| Formula | Case | Functional | Remark | Share of the named motion in the band [%] |
|---|---|---|---|---|
| amorphous SiO2 with 4.1 OH per nm² | band of the twist of SiH2 bonded to I and O (one mode per cell) at the reacting site after the step O-H* + SiH2I2 → O-SiH2I* + HI, 1.5 nm² cell | r2SCAN+rVV10 | one small patch, and a learned potential made the glass; the product may have lower forms | 59 |